{"compound": "Ni3Cu", "space_group": "Imm2", "system": "(100) surface, 6.1 Å film", "method": "HSE06", "calculated bandgap [eV]": 0.00}
{"compound": "SrMgZn2F8", "space_group": "Cmmm", "system": "Ga substituting for Zn, 1 in 8", "method": "AM05", "remark": "doubtful: it includes the strain energy of another functional's geometry", "substitution energy E_sub [eV]": 1.25}
{"compound": "K3Ta2FeO9", "space_group": "P-3m1", "system": "neutral potassium vacancy (V_K) (site 2 of 2), 30-site supercell, all Δμ = 0 relative to the elemental phases", "method": "r2SCAN+rVV10", "remark": "doubtful: it includes the strain energy of another functional's geometry", "energy of formation [eV]": 4.97}
{"compound": "MnGaB", "space_group": "Cmmm", "system": "(110)-oriented surface, slab thickness = 8.3 Å", "method": "HSEsol", "remark": "doubtful: it includes the strain energy of another functional's geometry", "γ_surf [J/m²]": 0.93}